Simulation summary

Yb3Tl2H2 (I4/mmm); r²SCAN; calculated density 10.78 g cm⁻³; cohesive energy of the solid 2.76 eV per atom; N(E_F) 0.691 per eV per atom